{"formula": "MgTiO3", "case": "(0001) film, about 9 Å thick, with Sn for the outermost Mg", "xc": "LDA", "VBM depth below vacuum [eV]": 6.06}
{"formula": "(11-20) CdSiN2 surface", "sg": "R3m", "case": "9.5 Å thick film", "xc": "LDA", "VBM depth below vacuum [eV]": 5.40}
{"formula": "Ga2S3", "sg": "Imm2", "case": "(100) surface, 3.6 Å film", "xc": "PBEsol+D3", "VBM depth below vacuum [eV]": 6.07}
{"formula": "α-quartz SiO2", "sg": "P3221", "case": "(0001) surface, 9.2 Å film", "xc": "PBE", "VBM depth below vacuum [eV]": 8.36, "expt.": "SiO2 (amorphous): ionisation energy = 9.4 eV"}
{"formula": "(100) ordered In0.5Ga0.5Sb surface", "sg": "Pmn21", "case": "8.9 Å thick film", "xc": "PBEsol", "VBM depth below vacuum [eV]": 4.80}
{"formula": "(001) rocksalt rubidium chloride surface", "sg": "Fm-3m", "case": "16.7 Å thick film", "xc": "LDA", "VBM depth below vacuum [eV]": 6.24}
{"formula": "Pb3Sn2S2Se3", "sg": "R-3m", "case": "(11-20) surface, 6.4 Å film", "xc": "PBE", "VBM depth below vacuum [eV]": 4.24}
{"formula": "(11-20) ordered In0.5Ga0.5N surface", "sg": "R3m", "case": "5.1 Å thick film", "xc": "vdW-DF-cx", "VBM depth below vacuum [eV]": 5.06}